Simulation summary

Ca2ZrRuO6 [I4/m] (at 1.5 GPa) was studied in DFT-PBEsol, where its mean density of states in a window of roughly ±0.2 eV centred on E_F equals 0.271 states/eV per atom, its spin polarization around the Fermi energy equals -96.60 % and its maximum spin magnetic moment on a single atom equals 1.387 Bohr magnetons.